Calculated properties

HSE06 ΔSCF on r2SCAN geometries predicts that S on O's site next to Sc on Hf's site in monoclinic HfO2 in P21/c (charge +3, on the O site with 3 Hf at 2.04 to 2.14 Å, atom: S with 2 O at 1.64 to 1.65 Å, 1 Sc at 2.48 Å and 4 Hf at 2.64 to 3.14 Å, part of the defect) (remark: such values missed their lab check, which had only other elements) has a S 2p core-level shift with respect to S_O in the 0 charge state of 5.75 eV.
PBEsol ΔSCF on r2SCAN geometries gives rhenium incorporated on the molybdenum sublattice adjacent to a missing molybdenum atom in molybdenite (MoS2) in P6_3/mmc (2H polytype, at the measured lattice, charge -1, atom: S with 1 S at 2.04 Å, 1 Re at 2.39 Å and 1 Mo at 2.41 Å, 1.7 Å from the defect) (remark: such values missed their lab check, which had only other elements) a ΔE_B(S 2p) relative to the perfect crystal of 0.96 eV.